Simulation summary

DFT-PBEsol run on Bi1 O3 Ru1 (R3c, #161) finished: lowest zone-center optical phonon frequency (negative if imaginary) = 85.15 cm^-1